Calculated properties

CuMg$_2$GaS$_4$ [Pmn2$_1$, no. 31]; a fit to the RPA's screening (on r2SCAN's bands); inverse screening length μ 1.24 Å⁻¹
SmAgIn$_2$ [I4/mmm, no. 139]; r²SCAN (remark: 4f moments left out); total magnetic moment per atom 0.00 μB/atom
CuAl$_3$Sb$_2$Te$_2$ [P-4m2, no. 115]; r²SCAN; formation energy from the elements -0.34 eV per atom
V$_6$RhCu [Pm-3, no. 200], (3 1 2) face; r²SCAN; surface energy per unit area 3.00 J/m²
calcium-ferrite-type CaCo$_2$O$_4$; HSE; theoretical direct band gap 3.56 eV
LiNb$_2$O$_5$ [Cmcm, no. 63]; PBEsol+U, of the electrons alone, at long wavelengths; refractive index anisotropy (Δn) 0.299; refraction index 2.297
ScTaN$_2$ [P6$_3$/mmc, no. 194]; r²SCAN; calculated density 9.84 g/cm3; decomposition energy (negative if stable) -77 meV atom⁻¹; cohesive energy 7.23 eV per atom; DOS at E$_F$ 0.01 per eV per atom
Sc$_2$WO$_6$ [P4$_2$/mnm, no. 136]; r²SCAN; total magnetic moment per atom 0.00 μB/atom